1. HgPdCs2Br6 (I4/mmm), -3% uniaxial strain along [100], other dimensions held: GGA-PBEsol energy difference ΔE with respect to the unstrained lattice 2.743 meV atom⁻¹, σ (uniaxial, tension positive) -0.936 GPa
2. Pb3Si3N8 (P-6), +1.6% biaxial strain in the (0001) plane, other dimensions held: MS1 energy difference ΔE with respect to the unstrained lattice 4.355 meV atom⁻¹, average in-plane stress (tensile positive) 3.706 GPa
3. beta-InSe, +1.2% shear strain between [1-100] and [11-20]: rev-vdW-DF2 energy difference ΔE with respect to the unstrained lattice 0.280 meV atom⁻¹, shear component of the stress tensor 0.250 GPa
4. C8H26Al2N4 (P-1), +2% biaxial strain in the (001) plane, other dimensions held: rVV10 energy difference ΔE with respect to the unstrained lattice 0.441 meV atom⁻¹, average in-plane stress (tensile positive) 0.461 GPa